Q: What does rev-vdW-DF2 give for the band of the Hf-N stretch of NH2 bonded to Hf (mixed with the motion of the slab's own bonds; one mode per cell) at the reacting site after the step O-HfCl3* + NH3 → O-HfCl2(NH2)* + HCl (earlier: HfCl4 binds at O-H and loses Cl as HCl) on α-cristobalite SiO2(101) slab bearing 4.9 single silanols (≡Si-OH) per square nanometer of surface (1.6 nm² cell) (remark: not checked against measurements; the product may have lower forms; less sure, as it couples to atoms that were held)?
A: The infrared intensity per cell for polarization perpendicular to the surface is 5.9 km/mol.

Q: What does r2SCAN+rVV10//rev-vdW-DF2 give for the transfer of one hydrogen atom from Co(CH2CHCH2)(CO)3* to the surface, leaving Co(CH2CHCH)(CO)3*, on Co/Si-terminated CoSi(100) with Si preadsorbed at an areal density of 14.1 nm⁻² (1.56 nm² cell) (remark: this method puts whole depositions too far uphill; the surface itself rearranges; an adsorbed state may be short-lived; the slab's lower magnetic state isn't used)?
A: The energy of reaction with all species adsorbed separately is -0.78 eV.